formula	symmetry	case	method	remark	result
CdZnW2O8	P2	-0.8% uniaxial strain along [001]	CHGNet 0.3.0 (machine-learned potential)	-	energy relative to the unstrained cell 0.291 meV/atom; uniaxial stress, positive in tension -0.908 GPa
TiIrO4	Pmmm	-1% uniaxial strain along [010]	MACE-MPA-0 (machine-learned potential)	-	energy relative to the unstrained cell 1.079 meV/atom; uniaxial stress, positive in tension -3.198 GPa
W7Mo	P-4m2	+1.6% uniaxial strain along [001], other dimensions held	EAM (force field)	-	energy relative to the unstrained cell 6.525 meV/atom; uniaxial stress, positive in tension 7.775 GPa
SrPbZr$_2$O$_6$	Pmm2, No. 25	uniaxial strain ε = +1.5% along [010]	DFT-PBEsol	-	energy relative to the unstrained cell 1.905 meV/atom; uniaxial stress, positive in tension 3.015 GPa
Zn$_2$SSe	Cm, No. 8	sheared by +3.6% between the [001] and [010] axes	PET-OMat-S (machine-learned potential)	-	energy relative to the unstrained cell 2.458 meV/atom; shear stress 1.010 GPa
Ru$_2$Rh$_3$CoAl$_6$	Pmmm, No. 47	uniaxial strain ε = -2% along [001]	MACE-MPA-0 (machine-learned potential)	-	energy relative to the unstrained cell 5.130 meV/atom; uniaxial stress, positive in tension -6.181 GPa
LaPbAlNbO$_6$	F$\bar{4}$3m, No. 216	-3% (001) biaxial strain	PET-MAD-S 1.6 (machine-learned potential)	-	energy relative to the unstrained cell 24.21 meV/atom; mean in-plane stress, positive in tension -11.47 GPa
Ni2TmB2C	I4/mmm	sheared by +4.5% between the [001] and [100] axes	PET-OMat-S (machine-learned potential)	-	energy relative to the unstrained cell 3.689 meV/atom; shear stress 2.571 GPa
orthorhombic MgSiN$_2$	-	-3% biaxial (100) strain at constant perpendicular cell length	SevenNet-0+D3(BJ) (machine-learned potential)	-	energy relative to the unstrained cell 27.40 meV/atom; mean in-plane stress, positive in tension -14.73 GPa
In$_2$GaAlO$_6$	R3, No. 146	uniaxial strain ε = -2.4% along [1$\bar{1}$00]	DFT-PBE	-	energy relative to the unstrained cell 5.096 meV/atom; uniaxial stress, positive in tension -6.049 GPa
BiSb$_3$Se$_4$Te$_2$	-	two-dimensional (2D) nanosheet, ε$_{biax}$ = -1.6% in plane	PET-MAD-S 1.6 (machine-learned potential)	-	energy relative to the unstrained cell 3.607 meV/atom; mean in-plane stress, positive in tension -1.246 N/m
RbC$_8$	Fddd, No. 70	uniaxial strain ε = +1.2% along [010]	DFT-PBE	-	energy relative to the unstrained cell 2.714 meV/atom; uniaxial stress, positive in tension 6.550 GPa
Hg4SSe3	P3m1	-2.4% biaxial strain in the (0001) plane	Stillinger-Weber (force field)	-	energy relative to the unstrained cell 9.373 meV/atom; mean in-plane stress, positive in tension -2.333 GPa
CdZnO$_2$	P$\bar{4}$m2, No. 115	uniaxial strain ε = -1.5% along [100]	DFT-PBE	-	energy relative to the unstrained cell 0.873 meV/atom; uniaxial stress, positive in tension -1.238 GPa
paraelectric LiTaO$_3$	-	+3% (0001) biaxial strain	DFT-PBEsol	doubtful: two programs disagree under PBEsol	energy relative to the unstrained cell 14.83 meV/atom
TiCrN2	P-3m1	+1% biaxial strain in the (0001) plane	PET-OMat-S (machine-learned potential)	-	energy relative to the unstrained cell 2.436 meV/atom; mean in-plane stress, positive in tension 4.216 GPa